## Co$_{2}$Ni$_{8}$OsPt$_{9}$ in I4/m
r²SCAN results
net spin moment: 0.80 Bohr magnetons per atom

## MoIr2 in C2/c
r²SCAN results
net spin moment: 0.00 Bohr magnetons per atom

## Hf$_{13}$Li$_{5}$N$_{16}$ in P2/m
r²SCAN results
net spin moment: 0.00 Bohr magnetons per atom

## La$_{4}$N$_{5}$Sc in C2/m
r²SCAN results
net spin moment: 0.00 Bohr magnetons per atom

## Ga$_{2}$Li$_{3}$N$_{3}$ in R-3m
HSE06 results
net spin moment: 0.00 Bohr magnetons per atom

## CaF$_{8}$Gd$_{4}$Li$_{4}$Mg$_{3}$O$_{16}$Si$_{4}$ in P1
r²SCAN results
remark: the magnetic order is undecided
net spin moment: 0.00 Bohr magnetons per atom

## Br$_{8}$KPd$_{8}$Se$_{4}$ in P-4m2
r²SCAN results
net spin moment: 0.00 Bohr magnetons per atom

## C$_{31}$F$_{96}$P$_{2}$S$_{15}$ in Pm
r2SCAN+rVV10 results
net spin moment: 0.00 Bohr magnetons per atom

## CsGa3Te4 in Pbam
r2SCAN+rVV10 results
net spin moment: 0.00 Bohr magnetons per atom

## ScTe$_{3}$ in P3m1
r2SCAN+D4 results
net spin moment: 0.00 Bohr magnetons per atom

## K$_{12}$PbS$_{30}$Ti$_{11}$ in P1
r2SCANh results
net spin moment: 0.00 Bohr magnetons per atom

## AcO$_{3}$Rh in Pnma
r²SCAN results
net spin moment: 0.00 Bohr magnetons per atom